DFT results

Q: What does PBE give for Co2FeTe4 in C2/m (10 GPa)?
A: The longest Te–neighbour distance in the first coordination sphere is 2.591 angstrom and the volumetric change is -9.517 %.

Q: What does PBEsol give for Ge3Sb2Se3Te3 in C2/m (+1.6% biaxial strain in the (001) plane)?
A: The longest Te–neighbour distance in the first coordination sphere is 3.037 angstrom and the ε_⊥ (normal to the (001) plane) is -1.107 %.

Q: What does PBE give for marcasite-type RuTe2?
A: The longest Te–neighbour distance in the first coordination sphere is 2.938 angstrom.

Q: What does r2SCAN+D3(BJ) give for Pt2S2SeTe in C2/m (-1% axial strain in the [010] direction)?
A: The longest Te–neighbour distance in the first coordination sphere is 2.683 angstrom and the average strain perpendicular to the loading direction is 0.788 %.

Task: estimate the PBE+D3(BJ) result for NbS3TeW in Pmm2 (+0.8% axial strain in the [001] direction).
Answer: longest Te–neighbour distance in the first coordination sphere 2.763 angstrom and average strain perpendicular to the loading direction -0.221 %

Q: What does PBE+D3(BJ) give for AsIn2SbSeTe5 in Pm ((001)-plane biaxial strain: +1%)?
A: The longest Te–neighbour distance in the first coordination sphere is 3.104 angstrom and the ε_⊥ (normal to the (001) plane) is -1.321 %.

Q: What does r2SCAN+D3(BJ) give for SSn2Te3 in Cm ((010)-plane biaxial strain: +1.5%)?
A: The longest Te–neighbour distance in the first coordination sphere is 3.898 angstrom and the ε_⊥ (normal to the (010) plane) is -1.024 %.

Q: What does PBEsol give for Pb5Se2Te3 in C2/m ((001)-plane biaxial strain: +1%)?
A: The longest Te–neighbour distance in the first coordination sphere is 3.268 angstrom and the ε_⊥ (normal to the (001) plane) is -0.603 %.